Simulation summary

trigonal CsRbLiRhBr6 (P3m1, #156); r2SCAN; static dielectric constant: 7.5
rhombohedral Mg2Cu3As (R-3m, #166); HSE06; volume: 15.2 Å³ per atom